When TaNb3 (P2/m) is calculated with PBEsol, the Voigt-Reuss-Hill Poisson ratio ν<sub>VRH</sub> is 0.390, the speed of sound (longitudinal, polycrystalline) is 4.778 km/s, the aggregate shear-wave velocity V<sub>S</sub> is 2.029 km/s and the θ<sub>D</sub>^el is 262.7 K.
When Mo1 Ni1 Pt1 Ta1 (Pmmm) is calculated with PBEsol, the Voigt-Reuss-Hill Poisson ratio ν<sub>VRH</sub> is 0.308, the speed of sound (longitudinal, polycrystalline) is 5.229 km/s, the aggregate shear-wave velocity V<sub>S</sub> is 2.753 km/s and the θ<sub>D</sub>^el is 376.8 K.
We ran PBEsol on TiRu2Si (Fm-3m) and found that its Voigt-Reuss-Hill Poisson ratio ν<sub>VRH</sub> is 0.275, its speed of sound (longitudinal, polycrystalline) is 7.202 km/s, its aggregate shear-wave velocity V<sub>S</sub> is 4.013 km/s and its θ<sub>D</sub>^el is 564.6 K.
We ran PBEsol on Al1 F6 Sc1 (Fm-3m) and found that its Voigt-Reuss-Hill Poisson ratio ν<sub>VRH</sub> is 0.287, its speed of sound (longitudinal, polycrystalline) is 8.150 km/s, its aggregate shear-wave velocity V<sub>S</sub> is 4.455 km/s and its θ<sub>D</sub>^el is 615.3 K.
We ran LDA on A15 Nb3Pt (Pm-3n) and found that its Voigt-Reuss-Hill Poisson ratio ν<sub>VRH</sub> is 0.336, its speed of sound (longitudinal, polycrystalline) is 5.503 km/s, its aggregate shear-wave velocity V<sub>S</sub> is 2.737 km/s and its θ<sub>D</sub>^el is 356.9 K.
When B1 Co3 Zr1 (Pm-3m) is calculated with LDA, the Voigt-Reuss-Hill Poisson ratio ν<sub>VRH</sub> is 0.305, the speed of sound (longitudinal, polycrystalline) is 6.824 km/s, the aggregate shear-wave velocity V<sub>S</sub> is 3.616 km/s and the θ<sub>D</sub>^el is 542.2 K.
When Ni1 Ta3 (Pm-3n) is calculated with HSE06, the Voigt-Reuss-Hill Poisson ratio ν<sub>VRH</sub> is 0.294, the speed of sound (longitudinal, polycrystalline) is 4.788 km/s, the aggregate shear-wave velocity V<sub>S</sub> is 2.585 km/s and the θ<sub>D</sub>^el is 339.1 K.
When potassium hexafluorotantalate (R-3m) is calculated with PBEsol (remark: doubtful: two programs disagree under PBEsol), the Voigt-Reuss-Hill Poisson ratio ν<sub>VRH</sub> is 0.367, the aggregate shear-wave velocity V<sub>S</sub> is 1.017 km/s and the θ<sub>D</sub>^el is 135.1 K.
When ScPt7 (Fm-3m) is calculated with HSE06, the Voigt-Reuss-Hill Poisson ratio ν<sub>VRH</sub> is 0.383, the speed of sound (longitudinal, polycrystalline) is 4.129 km/s, the aggregate shear-wave velocity V<sub>S</sub> is 1.800 km/s and the θ<sub>D</sub>^el is 243.1 K.
We ran PBEsol on Ca1 Hf1 Sb1 (P4/nmm) and found that its Voigt-Reuss-Hill Poisson ratio ν<sub>VRH</sub> is 0.263, its speed of sound (longitudinal, polycrystalline) is 3.982 km/s, its aggregate shear-wave velocity V<sub>S</sub> is 2.259 km/s and its θ<sub>D</sub>^el is 254.4 K.
We ran LDA on calcium fluorosilicate (Fm-3m) and found that its Voigt-Reuss-Hill Poisson ratio ν<sub>VRH</sub> is 0.329, its speed of sound (longitudinal, polycrystalline) is 6.828 km/s, its aggregate shear-wave velocity V<sub>S</sub> is 3.447 km/s and its θ<sub>D</sub>^el is 471.3 K.
When MgPdTe (F-43m) is calculated with PBEsol, the Voigt-Reuss-Hill Poisson ratio ν<sub>VRH</sub> is 0.362, the speed of sound (longitudinal, polycrystalline) is 4.198 km/s, the aggregate shear-wave velocity V<sub>S</sub> is 1.950 km/s and the θ<sub>D</sub>^el is 236.7 K.
When Al1 Cu4 Sc1 (F-43m) is calculated with HSE06, the Voigt-Reuss-Hill Poisson ratio ν<sub>VRH</sub> is 0.274, the speed of sound (longitudinal, polycrystalline) is 5.597 km/s, the aggregate shear-wave velocity V<sub>S</sub> is 3.121 km/s and the θ<sub>D</sub>^el is 428.8 K.
When IrNiSi2 (Pmm2) is calculated with PBEsol, the Voigt-Reuss-Hill Poisson ratio ν<sub>VRH</sub> is 0.302, the speed of sound (longitudinal, polycrystalline) is 5.884 km/s, the aggregate shear-wave velocity V<sub>S</sub> is 3.134 km/s and the θ<sub>D</sub>^el is 450.4 K.
We ran N12 on Ca1 In1 Ir1 Ti1 (F-43m) and found that its Voigt-Reuss-Hill Poisson ratio ν<sub>VRH</sub> is 0.344, its speed of sound (longitudinal, polycrystalline) is 4.374 km/s, its aggregate shear-wave velocity V<sub>S</sub> is 2.132 km/s and its θ<sub>D</sub>^el is 272.6 K.
We ran r²SCAN on Sb2Te2SeS (P-1) and found that its Voigt-Reuss-Hill Poisson ratio ν<sub>VRH</sub> is 0.287, its speed of sound (longitudinal, polycrystalline) is 1.854 km/s, its aggregate shear-wave velocity V<sub>S</sub> is 1.013 km/s and its θ<sub>D</sub>^el is 105.7 K.